With r²SCAN ΔSCF on r²SCAN+rVV10 geometries, we obtain for an Al atom (in C2H6AlO; bonded to O and C, and to 2 O of the surface) of the adsorbed product of the step O-AlMe2* + H2O2 → O-AlMe(OMe)* + H2O (earlier: AlMe3 monomer binds at O-H and loses Me as CH4) on surface-hydroxylated (0001) α-Al2O3 (areal density of bridging OH = 15.3 nm⁻²) (coverage 0.73 per nm²) (remark: its lab check passed, but had no case like this; its calibration, in a metal, may not carry over; the product may have lower forms) an Al 2p3/2 binding energy (referenced to the vacuum level of the adsorbate-free surface, calibrated to one measured line) of 77.50 eV.
Calculations on a surface Al atom (bonded to 6 Al, and to Cl of the adsorbate; 0.4 Å above the adsorbate-free surface's top heavy atom) beside reacted SiHCl3 (split into Cl2HSi (on Al) and Cl (on Al)) on clean Al(111) (coverage 0.91 per nm²) with RPBE ΔSCF on r²SCAN+rVV10 geometries (remark: its lab check passed, but had no case like this; other products may be lower) yield an EB(Al 2p3/2) (EF = 0, calibrated to one experimental line) of 73.04 eV and an aluminum 2p3/2 core-electron binding energy shift (ΔCEBE) from the same level in the substrate of 0.40 eV.
With HSE06 ΔSCF on r²SCAN+rVV10 geometries, we obtain for an Al atom (bonded to 3 C, and to F of the surface) of intact adsorbed AlMe3 on β-Si3N4(0001) with 6.0 F and 6.0 NH per nm² (coverage 0.67 per nm²) (remark: its lab check passed, but had no case like this; its calibration, in a metal, may not carry over; at best metastable, as a reacted form is lower) an Al 2p3/2 binding energy (referenced to the vacuum level of the adsorbate-free surface, calibrated to one measured line) of 77.86 eV.
With HSE06 ΔSCF on r²SCAN+rVV10 geometries, we obtain for an Al atom (bonded to 3 C, and to O of the surface) of intact adsorbed AlMe3 on hydroxylated anatase TiO2(001), with 4.7 terminal OH per nm² (coverage 0.78 per nm²) (remark: its lab check passed, but had no case like this; the real surface's full reconstruction is left out; its calibration, in a metal, may not carry over; at best metastable, as a reacted form is lower) an Al 2p3/2 binding energy (referenced to the vacuum level of the adsorbate-free surface, calibrated to one measured line) of 77.32 eV.